Computed values

We ran r2SCAN with semicore states on a Zn atom (bonded to 4 O at 1.99 to 2.03 Å) in amorphous InGaZnO<sub>4</sub> with a low mass density of 5.24 g cm⁻³ (defect-free, quenched sample 7) (remark: such values missed their lab check; a learned potential made the glass) and found that its ⁶⁷Zn quadrupolar coupling constant C_Q is -20.0 MHz.